Computed values

B3LYP-D4/C-PCM gives the second transition state in the aqueous cleavage of the Si-O bond of SiF-O at a corner of the cage Si4O6, whose other corners bear H (a cluster model of SiO2) by HF with H3O⁺ (3 further explicit waters, etchant at 1 mol/L, its parts already together, associative path; at this point: Si-O breaks and H transfer) a Si–O distance to the leaving group of 1.976 angstrom and an imag. freq. (abs. value) of 475 cm⁻¹.
B3LYP-D4/C-PCM predicts that the intermediate in the aqueous cleavage of the Si-O bond of Si(OH)2-O in the ring Si(OH)2O(SiH2O)2 (a cluster model of strained SiO2) by OH⁻ (3 further explicit waters, etchant at 1 mol/L, associative path; at this point: adduct) has a Si–O distance to the leaving group of 1.690 angstrom.
B3LYP-D4/C-PCM gives Si(OSiH3)2(OH)-OH in water (before any attack on the bond shown by the dash) a Si–O distance to the leaving group of 1.636 angstrom.
B3LYP-D4/C-PCM predicts that TS1 of Si(OH)2F-OSi(OH)3 + H2O (Si–O scission, HF-assisted, aqueous, SiO2 cluster model) (3 further explicit waters, etchant at 1 mol/L, associative path; at this point: Si-O forms) has a Si–O distance to the leaving group of 1.622 angstrom, an imag. freq. (abs. value) of 152 cm⁻¹, a Si-O distance (forming bond) of 2.245 angstrom and an attack angle relative to the bond to the leaving group of 82 degrees.
B3LYP-D4/C-PCM gives the intermediate in the aqueous cleavage of the Si-O bond of Si(CH3)2(OH)-OH (a cluster model of a low-k organosilicate) by HF2⁻ (3 further explicit waters, etchant at 1 mol/L, associative path; at this point: adduct) a Si–O distance to the leaving group of 2.072 angstrom, a d(Si–F) of the new bond of 1.725 angstrom and a bond angle between the newly attached and departing groups of 176 degrees.
B3LYP-D4/C-PCM gives the second transition state in the aqueous cleavage of the Si-O bond of SiF3-OSi(CH3)3 (a cluster model of a silylated oxide or low-k film) by OH⁻ (3 further explicit waters, etchant at 1 mol/L, associative path; at this point: Si-O forms) a Si–O distance to the leaving group of 1.712 angstrom, an imag. freq. (abs. value) of 62 cm⁻¹, a Si-O distance (forming bond) of 2.824 angstrom and an attack angle relative to the bond to the leaving group of 83 degrees.
B3LYP-D4/C-PCM gives the fourth transition state in the aqueous cleavage of the Si-O bond of SiF3-OSi(NH2)3 (a cluster model of silicon oxynitride) by HF2⁻ (3 further explicit waters, etchant at 1 mol/L, associative path; at this point: Si-O breaks) a Si–O distance to the leaving group of 1.669 angstrom and an imag. freq. (abs. value) of 86 cm⁻¹.
B3LYP-D4/C-PCM gives the 3rd TS for Si-O cleavage with HF2⁻(aq) as the etching species and the Si(OH)3-OSiH3 cluster standing in for SiO2 (2 further explicit waters, etchant at 1 mol/L, associative path; at this point: Si-O breaks) a Si–O distance to the leaving group of 2.164 angstrom and an imag. freq. (abs. value) of 101 cm⁻¹.